- HgTe2 (space group P3221): r2SCAN+rVV10 formation energy per atom -0.1 eV per atom
- LuCu6Ta7O22 (space group C2): r2SCAN+U formation energy per atom -2.6 eV per atom
- YTcRu (space group Imma): r2SCAN formation energy per atom -0.2 eV per atom
- Ta (space group Pm-3n): r2SCAN formation energy per atom 0.0 eV per atom